CoO2, sheet, +0.8% uniaxial strain in its plane, at right angles to a shortest lattice vector by r²SCAN → magnetization M 0.33 μB/atom
FeI2 (ferrous iodide) (P-3m1, no. 164), -4.5% isotropic strain within the (0001) plane by LDA → magnetization M 0.00 μB/atom